DFT results

Q: What does HSE06 ΔSCF on r2SCAN+rVV10 geometries give for a surface As atom (bonded to 2 Ga, and to O of the adsorbate; 0.1 Å above the adsorbate-free surface's top heavy atom) beside reacted H2O2 (split into H2O (on Ga) and O (on As and Ga)) on clean (110) surface of GaAs (at a coverage of 0.74/nm²) (remark: its lab check passed, but had no case like this; other products may be lower)?
A: The As 3d5/2 CLS relative to the substrate component is 0.52 eV.

Q: What does r2SCAN ΔSCF on r2SCAN+rVV10 geometries give for a surface As atom (bonded to 3 In, and to In of the adsorbate; 0.3 Å below the adsorbate-free surface's top heavy atom) beside the adsorbed product of the step InMe3 → InMe2* + Me* on clean (110) surface of InAs (at a coverage of 0.64/nm²) (remark: its lab check passed, but had no case like this; the product may have lower forms)?
A: The As 3d5/2 CLS relative to the substrate component is 0.14 eV, the initial-state part of BE(As 3d5/2) − BE(substrate As 3d5/2) is -0.01 eV and the final-state component of the As 3d5/2 CLS (referenced to the substrate line) is 0.15 eV.